Computed values

BaPdSnSi2 (space group I4mm), +1.5% shear deformation between [001] and [110] by WC+SOC → density of states within about 0.2 eV of the Fermi energy 0.361 states/eV per atom
MnFe7 (space group Fm-3m) by TPSS → density of states within about 0.2 eV of the Fermi energy 1.068 states/eV per atom, electron spin polarization in an energy window around E_F -65.11 %, maximum local spin moment 3.191 Bohr magnetons
ordered GaAs0.5Sb0.5 (space group P4/nmm), constrained to the In2AsSb lattice by AM05 → density of states within about 0.2 eV of the Fermi energy 0.395 states/eV per atom
Mo3Ir (space group P2/m) by r2SCAN+SOC → density of states within about 0.2 eV of the Fermi energy 0.930 states/eV per atom, mean Fermi speed 4.050 10⁵ m/s
Ta2GaC MAX phase by HSE → density of states within about 0.2 eV of the Fermi energy 0.297 states/eV per atom
ordered LaTa0.5Nb1.5Rh2 (space group C222) by HSEsol+SOC → density of states within about 0.2 eV of the Fermi energy 0.504 states/eV per atom
MgNi2Al (space group P4/mmm) by DFT-LDA → density of states within about 0.2 eV of the Fermi energy 0.512 states/eV per atom, mean Fermi speed 5.404 10⁵ m/s
RhRu (space group Pm-3m) by r2SCAN+SOC → density of states within about 0.2 eV of the Fermi energy 1.414 states/eV per atom, maximum local spin moment 1.411 Bohr magnetons, largest single-atom μ_orb (magnitude) 0.057 Bohr magnetons